PBE+SOC gives InAuSb2 in No. 156 a density of states within about 0.2 eV of the Fermi level of 0.572 states/eV per atom and a mean Fermi velocity of 5.812 10⁵ m/s.
When SiO2 (low quartz (α-quartz), P3121) is measured, the formation enthalpy is -910.9 kJ/mol (298 K). PBEsol gives SiO2 in P6222 a formation energy of -2.71 eV/atom.